First-principles data

* AuNi2In2 (space group I4mm): PBEsol volume 16.6 Å³ per atom
* PbCdRb₂ (space group Cmcm, No. 63): HSE06 calculated smallest direct gap 0.691 eV